NiAu2InO6 in C2/c; r2SCAN+U; bulk modulus B0: 144 GPa
rhombohedral Au3Bi2KRb2 in R-3m; r2SCAN+rVV10; electron effective mass in the ab plane: 0.19 m_e; electron effective mass along c: 3.1 m_e